* hydrogen interfacial diffusion at the coincidence-lattice interface of Cu(111) against N-terminated WC-type TaN(0001), 4:3 heterointerface supercell, azimuthal angle 30°, misfit strain of -0.6% and -0.6% accommodated in TaN: GGA-PBEsol (remark: the same calculation in r2SCAN missed its lab check; an idealized interface) ΔE for moving the solute from its most stable bulk Cu site to the segregation site (negative = downhill) -0.42 eV
* ALD surface step RuCl2(CO)3* + B* → RuCl(CO)3* + BCl* on Ru(0001) with 23.9 nm⁻² of preadsorbed B, surface cell area 1.59 nm²: rev-vdW-DF2 (remark: this method missed its lab check on clean surfaces' barriers; the barrier may be too high, as the path starts above the reactants' lowest state; the surface itself rearranges; the layer rearranges into a higher form than its reference, and a lower one may exist; the search may have missed a lower arrangement of the layer; the clean surface's cell may differ in width) ΔETS relative to the clean surface (gas-phase reference for both) 3.25 eV
* low-cristobalite SiO2 (101) facet terminated by single silanols at 4.9/nm², Sb atom (in C5H14OSbSiTe; bonded to O and Te, and to O of the surface) of the adsorbed product of the step O-Sb(OEt)2* + Te(SiMe3)2 → O-Sb(OEt)(Te(SiMe3))* + SiMe3(OEt) (earlier: Sb(OEt)3 binds at O-H and loses OEt as EtOH), adsorbate coverage of 0.61 per nm²: r2SCAN ΔSCF on r2SCAN+rVV10 geometries (remark: its lab check passed, but had no case like this; its calibration, in a metal, may not carry over; the product may have lower forms; less sure, as electrons probably drifted into a level that the hole pulls down) Sb 3d5/2 binding energy (referenced to the vacuum level of the adsorbate-free surface, calibrated to one measured line) 535.76 eV
* C adatom on Al(110): transition-state theory on PBEsol (remark: the same calculation in r2SCAN+rVV10 missed its lab check on barriers; the prefactor is assumed, and may be tenfold off) single-path hopping rate in the most favorable direction at 25 °C 1700 s⁻¹, single-path hopping rate in the most favorable direction at 100 °C 180000 s⁻¹, single-path hopping rate in the most favorable direction at 250 °C 3.9e+07 s⁻¹, single-path hopping rate in the most favorable direction at 400 °C 8.3e+08 s⁻¹
* W on Si's site near the interface of Si4O5N2 on Si(001), 1.4 Å into the amorphous Si4O5N2 from interface 2, at a site bonded to 1 N + 3 O: HISS (remark: one site in one model; includes a wider rearrangement of the stack; its rebonding leaves an atom further out short of a bond; the same calculation in HSE06 missed its lab check) defect effective U parameter centered on charge state 0 0.08 eV, defect effective U parameter centered on charge state -1 0.78 eV
* zinc blende ZnSe in #216, V_{Zn}-In_{Zn}, charge -1, atom: Se with 2 Zn at 2.42 Å and 1 In at 2.53 Å, 2.2 Å from the defect: PBEsol ΔSCF on r2SCAN geometries (remark: such values missed their lab check, which had only other elements) Se 3d core-electron binding energy shift (ΔCEBE) relative to the pristine lattice -0.54 eV
* reaction SiHCl3* → SiHCl2* + Cl* on Si-terminated IrSi(011) (axes b < a < c) precovered with 19.1 Ir per nm², surface cell area 1.57 nm²: optB88-vdW//rev-vdW-DF2 (remark: the same calculation in rev-vdW-DF2 missed its lab check on clean surfaces' barriers; the surface itself rearranges; it may split as it lands; the saddle is mainly another motion than the bond's breaking) transition-state energy relative to the adsorbed reactant 0.27 eV
* OH adsorbed on Si(111), with one OH on each top Si atom, molecular adsorption, coverage 0.87 nm⁻²: HSE06-D3//r2SCAN+rVV10 (remark: not checked against measurements; an idealized termination; a bond of the surface opens) electronic adsorption energy ΔE_ads, exothermic negative -2.58 eV
* cubic rocksalt (B1) AlN with beryllium and titanium substituting 8.33% and 8.33% of the cations, respectively, stress-free, Al40Be4Ti4N48 SQS supercell, one configuration: r²SCAN (remark: the same calculation in r2SCAN+rVV10 missed its lab check) E − Ewz 291.0 meV per formula unit
* hydroxylated monoclinic HfO2(001), with 7.6 bridging OH per nm², F atom (in C4HF6; bonded to C; F-C 1.36 Å; one of 3 alike) of reacted hexafluorobutadiene (turned into C4HF6 (with H from the slab, on Hf and O)), coverage 0.95 per nm²: HSE06 ΔSCF on r2SCAN+rVV10 geometries (remark: its lab check passed, but had no case like this; other products may be lower) F 1s binding energy (referenced to the vacuum level of the adsorbate-free surface, calibrated to one measured line) 692.77 eV
* cobalt disilicide (CoSi2) in #225, Al on Si's site near Si on Co's site: r2SCAN + defect scattering theory (remark: not checked against measurements) Δρ0/c in the dilute limit 7.04 μΩ cm per at.%
* magnesia (MgO) in #225, Pt_{Mg}, spin magnetic moments of 1 and 0 μB in charge states -1 and -2, respectively: HSE (remark: the carrier changes its orbital on the way; one vibration describes it poorly; from an extrapolated curve; such barriers missed their lab check, and real ones can be far lower) classical h⁺ capture barrier (CCD curve crossing, q_initial = -2) 2.46 eV
* the reaction Ir(CH2CHCH2)(CO)3* → Ir(CH2CHCH)(CO)3* + H* on Ir(111) precovered with 3.1 CH2CHCH2 per nm², 1.61 nm² cell: harmonic transition-state theory on RPBE//rev-vdW-DF2 (remark: the barrier may be far too high, as the path may not begin at the reactant's lowest pose; may be too fast, as any rise to the separated fragments isn't counted) base-10 logarithm of the reaction probability per incident gas molecule at 300 °C, if not blocked by the layer -18.2
* gas-phase abstraction pathway from Zn(CH3)2 + Cl to Zn(CH2)(CH3) + HCl: transition-state theory with Eckart tunneling on ωB97M-V//ωB97X-D3(BJ) (remark: overstated, as the saddle lies below the reactants; the pair may be trapped as a complex) log10 per-collision reaction probability (HPL, 100 °C) -0.1, log10 per-collision reaction probability (HPL, 200 °C) -0.2, log10 per-collision reaction probability (HPL, 300 °C) -0.3, log10 per-collision reaction probability (HPL, 400 °C) -0.4
* alpha-gallia, Ag_{i}: r²SCAN (remark: the spin is unsure; a lower state may be missing) Ag site-projected magnetic moment inside the PAW augmentation sphere, defect charge +2 0.41 Bohr magnetons
* ruthenium monoaluminide (RuAl) in #221, beryllium diffusion by exchange with a vacancy, substitutional on the Al site, paired with V_Al: RPBE on r2SCAN geometries (remark: not checked against measurements; an upper bound; activation energies built on it missed their lab check) migration barrier in all three dimensions 2.82 eV, maximum saddle-point energy of the dopant-moving jumps, with the lowest dopant–vacancy pair as zero 2.34 eV
* the aqueous reaction H2O + Al(OH)2(NHAlCl2(H2O))(H2O) → Al(OH)2(NH2)(H2O) + AlCl2(OH)(H2O), undissociated molecules at 1 mol/L in pure water, no explicit solvent: PBE0-D3(BJ)/SMD//B3LYP-D4 (remark: checked against only a few measurements) Gibbs free energy change for the reaction at 25 °C -20.1 kJ/mol
* antiparallel bilayer of Bi2Te3 in AbCaB CbAcB stacking, sites labeled bottom to top, uppercase for anions and lowercase for cations: HSE06 on r2SCAN+rVV10 geometries (remark: not checked against measurements) calculated bandgap 1.1 eV
* a Si dangling bond (backed by three Si) with added O near the interface of SiO2 on Si0.75Ge0.25(001) strained to Si, 0.8 Å into the Si0.75Ge0.25 from interface 2: HSE (remark: one site in one model; the site was built around H, so may be tight; a lower structure may be missing; the passivant also bonds to other atoms; not checked against measurements) passivation reaction energy Er (products minus reactants) using O2 molecules as the reference, with the Fermi level halfway between the Si0.75Ge0.25 band edges -3.06 eV, passivation reaction energy (negative if exothermic) from H2O, releasing H2 (Fermi level at mid-gap of Si0.75Ge0.25) -0.44 eV
* gaseous SiHEt, name: ethylhydridosilicon: G0W0@ωB97X-D3(BJ)//ωB97X-D3(BJ) (remark: not checked against measurements) electron binding energy of occupied level 7, numbered downward from the highest with degenerate levels taken together 20.7 eV, electron binding energy of occupied level 8, numbered downward from the highest with degenerate levels taken together 24.9 eV
* (001) facet of SnF4, reaction SnI3* + F* + HI(g) → SnI4* + HF(g) at a top Sn atom (originally bonded to 6 F), 1.65 nm² surface cell: HSE06-D3(BJ)//r2SCAN+rVV10 (remark: not checked against measurements; a state may be metastable) reaction energy of the ligand's uptake -0.45 eV
* niobium metal (Nb) in #229, lanthanum diffusion by exchange with a vacancy, substitutional on the Nb site, paired with V_Nb: r²SCAN (remark: this method missed its lab check on differences between solutes) Ea for diffusion, equilibrium cv 2.90 eV, extrinsic diffusion activation energy (fixed vacancy concentration) 0.12 eV
* 4H-carborundum, Sc_{Si}-Cl_{C}, 4H polytype, charge -2, on the C site with 4 Si at 1.88 to 1.90 Å and the Si site with 4 C at 1.88 to 1.89 Å, atom: Sc with 3 C at 2.07 to 2.14 Å and 1 Cl at 2.31 Å, part of the defect: r2SCAN ΔSCF (remark: such values missed their lab check, which had only other elements) initial-state Sc 2p binding-energy shift with respect to the Sc_Si defect with charge -1 0.45 eV
* addition reaction OsO4 + BCl3 → OsO3(BCl2O)Cl in the gas phase: PW6B95-D3(BJ) on a saddle from the learned potential OrbMol-v2 (remark: not checked against measurements; DFT didn't confirm this saddle) relative electronic energy of the singlet TS for step 2 of 2 (separated reactants taken as zero) 41.1 kJ/mol
* unsupported ultrathin film of rutile-phase SnO2 (P42/mnm) consisting of 6 cation planes parallel to (100), 2×1 slab, both faces treated alike, 1 × (2 N substituting 3 O) per face, per 30 Å² cell: r2SCAN+rVV10 (remark: not checked against measurements) mean bond length of N bound to 3 cations inside the film 2.01 angstrom, mean Bader partial charge of 3-fold cation-coordinated N in the film interior -1.56 e
* diffusion of the Ti self-interstitial along the coincidence interface of C54 TiSi2(001) with N-terminated wurtzite AlN(000-1), 0.1° twist, 4:9 matching of 2D unit cells, 2.5% and 1.9% strain on the AlN side, axes a, b, c in order of increasing length: RPBE (remark: the same calculation in r2SCAN missed its lab check; an idealized interface; the defect's lowest form includes an antisite, and might come apart; a path might leave an antisite behind) excess migration barrier over bulk for the easiest direction 0.44 eV, migration barrier in the easiest direction minus the bulk's, plus the segregation energy -2.53 eV
* the aqueous cleavage of the Si-O bond of SiF3-OSiH3 (a cluster model of SiO2) by F⁻, 2 further explicit waters, etchant at 1 mol/L, associative path: PBE0-D3(BJ)/SMD//B3LYP-D4 (remark: this method missed its lab check) Gibbs free energy of the first intermediate (adduct) relative to the separated reactants at 25 °C -40.0 kJ/mol, relative free energy of TS2 at 25 °C (Si-O bond formation, separated reactants taken as zero) -18.7 kJ/mol, Gibbs free energy change from the separated reactants to the second intermediate, an adduct, at 25 °C -23.0 kJ/mol, ΔG(TS3, 2 H transfers) vs. separated reactants at 25 °C 6.6 kJ/mol, Gibbs free energy change for forming the third intermediate (adduct) from the isolated reactants at 25 °C -4.8 kJ/mol, Gibbs free energy of the fourth transition state (Si-O bond cleavage) relative to the separated reactants at 25 °C -5.3 kJ/mol
* the reaction Al(CH3CH(CH2)CH3)2* + Ti(N(CH3)2)2Cl2* → Al(CH3CH(CH2)CH3)2Cl* + Ti(N(CH3)2)2Cl* on Al-terminated Al3Ti(110): harmonic transition-state theory on optB88-vdW//rev-vdW-DF2 (remark: the same calculation in rev-vdW-DF2 missed its lab check on barriers; close to its periodic image, so may depend on the cell's size; only an estimate, as no saddle converged) log10 of the site-normalized forward rate constant in s⁻¹ at unit coverages, 200 °C 5.8, log10 of the site-normalized forward rate constant in s⁻¹ at unit coverages, 300 °C 7.1, log10 of the site-normalized forward rate constant in s⁻¹ at unit coverages, 400 °C 7.9, log10(k_rev/s⁻¹) at 300 °C, per site at unit coverages 6.7
* antipolar o-ZrO2 (Pbca) with 6.25% of cation sites occupied by Al and 6.25% by Ta, in-plane lattice fixed to the polar phase's (001) plane at 0% biaxial strain, most stable orientation of this phase, one Zr28Al2Ta2O64 special quasirandom structure: r²SCAN (remark: not checked against measurements) energy difference from the polar Pca2_1 film, E − E_film(Pca2_1) 23.5 meV per formula unit
* amorphous In-Zn-O with In:Zn = 1:5, O atom (neighbours Zn at 1.92 Å (which has 3 O), Zn at 1.94 Å (4 O), In at 2.13 Å (6 O); 3.17 Å from the defect) at interstitial H (charge -1; as H on metal; nearest metals Zn at 1.7 Å, Zn at 1.7 Å, Zn at 1.7 Å, Zn at 3.3 Å and Zn at 3.4 Å): HSE06 ΔSCF on r2SCAN geometries (remark: not checked against measurements; a learned potential made the glass; usually not the lowest form at this charge; without the cell's charged background, about 0.2 eV higher per unit of positive charge) oxygen 1s core-level binding energy minus its mean value in the film without defects -0.67 eV
* CH3C(C)CH2 on aluminum-terminated D0₂₃-structured ZrAl3(110): rev-vdW-DF2 nearest surface Al distance from adsorbate C 1.97 angstrom, nearest surface Zr distance from adsorbate C 2.46 angstrom, r_max(C–C), adsorbate-internal bonds 1.52 angstrom, longest C–H bond in the adsorbed species 1.11 angstrom
* the reaction SiH2I2* → SiHI2* + H* on Ni/Si-terminated NiSi(111) precovered with 1.3 iPr-amd per nm², 1.54 nm² cell, iPr-amd: N,N'-diisopropylacetamidinate: rev-vdW-DF2 (remark: not checked against measurements; an adsorbed state may be short-lived) ΔEr (each adsorbed species calculated separately) -1.16 eV